| compound | symmetry | case | functional | cleavage energy [J/m²] |
|---|---|---|---|---|
| InGa3TeSe3 | Cm, no. 8 | ultrathin sheet, 1-layer-thick film | r2SCAN+D3(BJ) | 0.24 |